Simulation summary

We ran r2SCAN meta-GGA on the (10-10) facet of trigonal Y2O2S (terminated by a half layer of S, with YO beneath) and found that its S surface-atom displacement along the outward normal, referenced to the slab center is 0.06 Å.
When the (010) facet of orthorhombic ordered W0.5Mo0.5Se2 (space group #35) (terminated by 2 Se, with WMo beneath) is calculated with r2SCAN+rVV10, the Se surface-atom displacement along the outward normal, referenced to the slab center is 0.00 Å.
We ran r2SCAN meta-GGA on the (110) facet of orthorhombic Na5WO4N (space group #36) (NaO-terminated, with NaO and NaWO beneath) and found that its O surface-atom displacement along the outward normal, referenced to the slab center is -0.07 Å and its Na surface-atom displacement along the outward normal, referenced to the slab center is 0.06 Å.
We ran r2SCAN+U on the (010) surface of Zn2MnTa2O8 (space group C2/c) (ending in 2 O over Zn2MnO2 (out of Zn2MnTa2O2), 2 Ta (out of Zn2MnTa2O2) and 4 O) and found that its O surface-atom displacement along the outward normal, referenced to the slab center is -0.04 Å.